* PdSeBr2 in P-1: r2SCAN+rVV10 electron DOS mass 1.13 m_e, minimum directional electron effective mass 0.45 m_e, largest principal value of the conduction-band effective mass tensor 1.08 m_e, interband spacing to the next-higher band at the electron band edge 0.19 eV, hole density-of-states effective mass 3.78 m_e, mh* along the lightest direction 0.53 m_e
* TlAgS in Pnma: r2SCAN+rVV10 electron DOS mass 0.60 m_e, minimum directional electron effective mass 0.23 m_e, largest principal value of the conduction-band effective mass tensor 0.54 m_e, interband spacing to the next-higher band at the electron band edge 0.80 eV, hole density-of-states effective mass 1.31 m_e, mh* along the lightest direction 0.60 m_e
* SrIn2Se2 in R-3m: r2SCAN+rVV10 electron DOS mass 3.03 m_e, minimum directional electron effective mass 0.42 m_e, largest principal value of the conduction-band effective mass tensor 0.84 m_e, interband spacing to the next-higher band at the electron band edge 0.70 eV, hole density-of-states effective mass 0.46 m_e, mh* along the lightest direction 0.25 m_e
* tetragonal yttrium oxychloride: r2SCAN electron DOS mass 0.54 m_e, minimum directional electron effective mass 0.48 m_e, largest principal value of the conduction-band effective mass tensor 0.71 m_e, interband spacing to the next-higher band at the electron band edge 0.30 eV, hole density-of-states effective mass 4.29 m_e, mh* along the lightest direction 1.29 m_e
* CaCu2O2 in I41/amd: r2SCAN electron DOS mass 0.27 m_e, minimum directional electron effective mass 0.24 m_e, largest principal value of the conduction-band effective mass tensor 0.39 m_e, interband spacing to the next-higher band at the electron band edge 0.41 eV, hole density-of-states effective mass 3.10 m_e, mh* along the lightest direction 1.29 m_e
* ScOI in Pmmn: r2SCAN electron DOS mass 2.78 m_e, minimum directional electron effective mass 0.74 m_e, interband spacing to the next-higher band at the electron band edge 0.72 eV, hole density-of-states effective mass 3.76 m_e, mh* along the lightest direction 0.37 m_e, energy separation between the highest and second-highest valence bands at the VBM k-point 0.07 eV
* NaSbI4 in C2/m: r2SCAN electron DOS mass 0.53 m_e, minimum directional electron effective mass 0.18 m_e, largest principal value of the conduction-band effective mass tensor 2.49 m_e, interband spacing to the next-higher band at the electron band edge 0.52 eV, hole density-of-states effective mass 4.34 m_e, mh* along the lightest direction 1.43 m_e
* InGa2Se3 in Cm: r2SCAN+rVV10 electron DOS mass 0.13 m_e, minimum directional electron effective mass 0.14 m_e, largest principal value of the conduction-band effective mass tensor 0.14 m_e, interband spacing to the next-higher band at the electron band edge 0.84 eV, hole density-of-states effective mass 0.71 m_e, mh* along the lightest direction 0.14 m_e
* Tl2CaZrS4 in C2/c: r2SCAN electron DOS mass 3.51 m_e, minimum directional electron effective mass 1.22 m_e, largest principal value of the conduction-band effective mass tensor 3.45 m_e, interband spacing to the next-higher band at the electron band edge 0.07 eV, hole density-of-states effective mass 0.40 m_e, mh* along the lightest direction 0.19 m_e
* monoclinic NaSbS2 in C2/c: r2SCAN+rVV10 electron DOS mass 1.47 m_e, minimum directional electron effective mass 0.20 m_e, largest principal value of the conduction-band effective mass tensor 4.51 m_e, interband spacing to the next-higher band at the electron band edge 0.14 eV, hole density-of-states effective mass 0.37 m_e, mh* along the lightest direction 0.23 m_e
* InTeI in R3m: r2SCAN+rVV10 electron DOS mass 0.49 m_e, minimum directional electron effective mass 0.24 m_e, largest principal value of the conduction-band effective mass tensor 0.25 m_e, interband spacing to the next-higher band at the electron band edge 3.06 eV, hole density-of-states effective mass 2.58 m_e, mh* along the lightest direction 0.73 m_e
* RbLiO in P4/nmm: r2SCAN electron DOS mass 0.42 m_e, minimum directional electron effective mass 0.42 m_e, largest principal value of the conduction-band effective mass tensor 0.43 m_e, interband spacing to the next-higher band at the electron band edge 2.74 eV, hole density-of-states effective mass 7.09 m_e, mh* along the lightest direction 2.68 m_e
* SrSnS2 in Fd-3m: r2SCAN electron DOS mass 1.02 m_e, minimum directional electron effective mass 0.38 m_e, largest principal value of the conduction-band effective mass tensor 0.38 m_e, interband spacing to the next-higher band at the electron band edge 0.69 eV, hole density-of-states effective mass 1.65 m_e, mh* along the lightest direction 0.71 m_e
* MnGeTe2 in I41/amd: r2SCAN+rVV10 electron DOS mass 0.47 m_e, minimum directional electron effective mass 0.24 m_e, largest principal value of the conduction-band effective mass tensor 0.27 m_e, interband spacing to the next-higher band at the electron band edge 0.21 eV, hole density-of-states effective mass 0.50 m_e, mh* along the lightest direction 0.09 m_e
* CsGeIBr2 in P31: r2SCAN+rVV10 electron DOS mass 0.30 m_e, minimum directional electron effective mass 0.20 m_e, largest principal value of the conduction-band effective mass tensor 0.41 m_e, interband spacing to the next-higher band at the electron band edge 0.25 eV, hole density-of-states effective mass 0.17 m_e, mh* along the lightest direction 0.15 m_e
* Rb2Cd2Si2O7 in P-31m: r2SCAN electron DOS mass 0.40 m_e, minimum directional electron effective mass 0.40 m_e, largest principal value of the conduction-band effective mass tensor 0.43 m_e, interband spacing to the next-higher band at the electron band edge 3.88 eV, hole density-of-states effective mass 3.72 m_e, mh* along the lightest direction 1.64 m_e